DFT results

compound & symmetry & case & theory & remark & result \\
\hline
CuIn$_2$S$_4$Ti & Amm2 & using the In$_2$CuMnS$_4$ cell parameters & LDA & - & density of electronic states g(E) within roughly 0.2 eV on either side of the Fermi level 0.580 states/eV per atom; maximum local spin moment 0.001 Bohr magnetons \\
Fe$_4$Ga$_2$Ni & R-3m & biaxial ε$_∥$ = +0.75%, (0001) plane & optB88-vdW & - & density of electronic states g(E) within roughly 0.2 eV on either side of the Fermi level 0.475 states/eV per atom; spin polarisation in the vicinity of the Fermi level 7.65 %; maximum local spin moment 2.171 Bohr magnetons \\
In3BN2P2 & P3m1 & at 6 GPa & r2SCAN+D3(BJ) & - & density of electronic states g(E) within roughly 0.2 eV on either side of the Fermi level 0.079 states/eV per atom \\
RuZn2Cu4 & R3m & - & HSE06 & - & density of electronic states g(E) within roughly 0.2 eV on either side of the Fermi level 0.366 states/eV per atom \\
PSi$_3$Ta$_4$ & R-3m & - & r2SCAN+SOC & - & density of electronic states g(E) within roughly 0.2 eV on either side of the Fermi level 0.355 states/eV per atom \\
Ge$_2$Te$_3$ & P-31m & uniaxial [0001] strain of +1.5%, laterally clamped & HSE06 & - & density of electronic states g(E) within roughly 0.2 eV on either side of the Fermi level 0.308 states/eV per atom \\
digadolinium carbide & R-3m & uniaxially strained by -2% along [0001] & PBEsol+SOC & - & density of electronic states g(E) within roughly 0.2 eV on either side of the Fermi level 0.651 states/eV per atom; maximum local spin moment 6.947 Bohr magnetons; largest magnitude of the atomic orbital moment μ$_L$ 0.007 Bohr magnetons \\
Fe$_4$Ti$_5$W & P4/mmm & external pressure of 4 GPa & r2SCAN+SOC & - & density of electronic states g(E) within roughly 0.2 eV on either side of the Fermi level 0.389 states/eV per atom \\
AsSiTe$_2$Ti$_2$ & P-4m2 & - & LDA & - & density of electronic states g(E) within roughly 0.2 eV on either side of the Fermi level 0.368 states/eV per atom \\
Hf3PAs & Cmcm & - & PBEsol & - & density of electronic states g(E) within roughly 0.2 eV on either side of the Fermi level 0.472 states/eV per atom; G$_{VRH}$ 48.46 GPa; aggregate Young's modulus Y (VRH) 130.6 GPa; ν$_{VRH}$ 0.347; polycrystalline longitudinal sound velocity 4.290 km/s; transverse sound velocity v$_t$ of the polycrystalline aggregate 2.077 km/s \\
Sc4IrPt2Zn & R-3m & - & PBEsol & - & density of electronic states g(E) within roughly 0.2 eV on either side of the Fermi level 0.575 states/eV per atom \\
AgInSn$_2$Te$_4$ & P2/m & (100) biaxial strain, ε$_∥$ = +3%, ε$_⊥$ = 0 & rMS-RPBEl & - & density of electronic states g(E) within roughly 0.2 eV on either side of the Fermi level 0.415 states/eV per atom \\
Cd$_5$Sr & F-43m & - & HSE06 & - & density of electronic states g(E) within roughly 0.2 eV on either side of the Fermi level 0.421 states/eV per atom; stiffness matrix element C11 29.37 GPa; stiffness matrix element C12 39.00 GPa; stiffness matrix element C44 8.79 GPa \\
Fe$_4$Ni$_5$ & I4/mmm & - & WC & - & density of electronic states g(E) within roughly 0.2 eV on either side of the Fermi level 1.043 states/eV per atom; spin polarisation in the vicinity of the Fermi level -70.76 %; maximum local spin moment 2.701 Bohr magnetons \\
SSnZn & P2$_1$/m & using the HgSnS cell parameters & optB86b-vdW & - & density of electronic states g(E) within roughly 0.2 eV on either side of the Fermi level 0.239 states/eV per atom \\
Y2Ni3TlGe4 & P-4m2 & - & AM05 & - & density of electronic states g(E) within roughly 0.2 eV on either side of the Fermi level 0.355 states/eV per atom \\
L12 Pt3Sn & Pm-3m & -2% uniaxial strain along [111] & r2SCAN & - & density of electronic states g(E) within roughly 0.2 eV on either side of the Fermi level 0.290 states/eV per atom; mean carrier speed at the Fermi energy 3.156 10⁵ m/s; E(ε) − E(0) 4.081 meV per atom; uniaxial stress σ (positive in tension) -4.122 GPa \\
Pt5CuP & P4/mmm & - & LDA & - & density of electronic states g(E) within roughly 0.2 eV on either side of the Fermi level 0.752 states/eV per atom \\
IrMo$_4$ & I4/m & - & HSE06 & - & density of electronic states g(E) within roughly 0.2 eV on either side of the Fermi level 0.746 states/eV per atom; G$_{VRH}$ 106.8 GPa; aggregate Young's modulus Y (VRH) 286.4 GPa; stiffness matrix element C11 457.4 GPa; stiffness matrix element C12 196.2 GPa; stiffness matrix element C13 247.1 GPa \\
NiPtZr$_2$ & Pmc2$_1$ & - & HSE06 & - & density of electronic states g(E) within roughly 0.2 eV on either side of the Fermi level 0.523 states/eV per atom \\
BiPb$_2$Se$_6$Ti & R-3 & (0001) biaxial strain, ε$_∥$ = -3%, ε$_⊥$ = 0 & PBEsol & - & density of electronic states g(E) within roughly 0.2 eV on either side of the Fermi level 0.465 states/eV per atom; E(ε) − E(0) 12.29 meV per atom; average in-plane normal stress (+ tensile, − compressive) -2.227 GPa \\
PuRu & Pm-3m & - & LDA & doubtful & density of electronic states g(E) within roughly 0.2 eV on either side of the Fermi level 2.572 states/eV per atom; mean carrier speed at the Fermi energy 1.594 10⁵ m/s; spin polarisation in the vicinity of the Fermi level 79.67 %; maximum local spin moment 4.410 Bohr magnetons \\
Pb$_2$Pt$_2$Zn & P-3m1 & - & rev-vdW-DF2 & - & density of electronic states g(E) within roughly 0.2 eV on either side of the Fermi level 0.435 states/eV per atom \\
C15 Co$_2$Y & - & - & mBEEF & - & density of electronic states g(E) within roughly 0.2 eV on either side of the Fermi level 0.740 states/eV per atom; spin polarisation in the vicinity of the Fermi level -48.16 %; maximum local spin moment 1.219 Bohr magnetons \\
Ag$_5$AsSc & P4/mmm & biaxial ε$_∥$ = +1%, (001) plane & HSE06 & - & density of electronic states g(E) within roughly 0.2 eV on either side of the Fermi level 0.354 states/eV per atom; E(ε) − E(0) 0.994 meV per atom; average in-plane normal stress (+ tensile, − compressive) 0.807 GPa \\
LiPtSn & F-43m & - & AM05 & - & density of electronic states g(E) within roughly 0.2 eV on either side of the Fermi level 0.463 states/eV per atom; mean carrier speed at the Fermi energy 8.410 10⁵ m/s \\
Co$_4$MoTi$_5$ & P4/mmm & biaxial ε$_∥$ = +1.5%, (001) plane & r2SCAN & - & density of electronic states g(E) within roughly 0.2 eV on either side of the Fermi level 0.980 states/eV per atom; E(ε) − E(0) 6.098 meV per atom; average in-plane normal stress (+ tensile, − compressive) 5.381 GPa \\
Mg$_2$Pt$_3$Sc$_2$ & R-3m & biaxial ε$_∥$ = -1.5%, (0001) plane & r2SCAN & - & density of electronic states g(E) within roughly 0.2 eV on either side of the Fermi level 0.509 states/eV per atom; E(ε) − E(0) 5.297 meV per atom; average in-plane normal stress (+ tensile, − compressive) -3.071 GPa \\
AlCo$_3$Ge$_2$Mo$_2$W & Pm & - & HSE06 & - & density of electronic states g(E) within roughly 0.2 eV on either side of the Fermi level 0.520 states/eV per atom \\
carbon disulfide & P6$_3$/mmc & - & TM & - & density of electronic states g(E) within roughly 0.2 eV on either side of the Fermi level 0.559 states/eV per atom \\
S$_4$Te$_2$Zr$_3$ & P3m1 & external pressure of 6 GPa & HSE06+D3(BJ) & - & density of electronic states g(E) within roughly 0.2 eV on either side of the Fermi level 0.158 states/eV per atom \\
AgRh$_7$ & Fm-3m & biaxial ε$_∥$ = +1.2%, (001) plane & r2SCAN & - & density of electronic states g(E) within roughly 0.2 eV on either side of the Fermi level 1.480 states/eV per atom; E(ε) − E(0) 4.256 meV per atom; average in-plane normal stress (+ tensile, − compressive) 3.877 GPa \\